Calculated properties

Co<sub>4</sub>Fe<sub>2</sub>MnHf (space group I4/mmm) by r2SCAN → maximum atomic magnetic moment μ<sub>max</sub> 3.49 μB, magnetisation μ<sub>0M</sub> 1.72 T, absolute spin polarisation at the Fermi level 79 %, FM stabilisation energy against the most favourable competing order 82 meV per magnetic atom
Sc<sub>7</sub>O<sub>2</sub>N<sub>5</sub> (space group P-1) by r2SCAN, for the best-conducting or the mean polarisation → lowest plasmon energy for the most conductive or the average polarisation 2.00 eV
Cu<sub>2</sub>Pb<sub>4</sub>Se<sub>3</sub>S<sub>2</sub> (space group C2/m), NSP calculation by r2SCAN → volume per atom 25 Å3/atom
hexagonal Sb<sub>2</sub>Te by r2SCAN+D4 → formation enthalpy 0.0 eV/atom
GaIn<sub>4</sub>N<sub>5</sub> (space group P4<sub>2</sub>/mnm) by r2SCAN+rVV10 → theoretical density 6.55 g/cm3, ΔE vs. competing phases 72 meV/atom, cohesion energy 3.95 eV/atom
AlBe<sub>2</sub>PN<sub>4</sub> (space group Pmn2<sub>1</sub>) by HSE06 → highest principal lattice thermal conductivity at 300 K from the Peierls–Boltzmann equation with the HSE06 hybrid functional 116.50 W m-1 K-1
tin selenide (space group R-3m) by HSE06+D3 → net magnetization 0.0 Bohr magnetons per atom
Ni9O10 (space group P-1) by Boltzmann equation in r2SCAN+U (remark: without scattering by spins) → r2SCAN+U Boltzmann-transport phonon thermal conductivity anisotropy factor (highest/lowest direction) at T = 300 K 1.28, smallest principal value of the lattice thermal conductivity tensor at 300 K from the Boltzmann transport equation with r²SCAN+U 10.48 W m-1 K-1, mean phonon thermal conductivity κ<sub>ph</sub> at 300 K calculated using r2SCAN with a Hubbard U correction 12.21 W m-1 K-1
Li4UO3NF (space group Cm) by r2SCAN → theoretical density 5.54 g/cm3, cohesion energy 5.06 eV/atom
Ti2Pt2AlSb (space group I-42d) by PBEsol → calculated energy gap 0.8 eV
Li<sub>4</sub>ON<sub>2</sub> (space group P4/mmm) by r2SCAN → net magnetization 0.0 Bohr magnetons per atom
CdIn (space group I41md) by r2SCAN → theoretical density 7.63 g/cm3, cohesion energy 1.71 eV/atom, D(E<sub>F</sub>) 0.32 per eV per atom